We ran r²SCAN+U on orthorhombic Mn3V2O8 (110) and found that its H2O adsorption energy (ΔE_ads) at a cationic metal or metalloid center is -1.20 eV, its NH3 adsorption energy (ΔE_ads) at a cationic metal or metalloid center is -1.31 eV and its adsorption energy difference (H2O minus NH3) at a metal or metalloid cation site is 0.11 eV. We ran r²SCAN+rVV10 on Pb27Ti2IrO33 (P1) and found that its volume is 17.9 Å³/atom.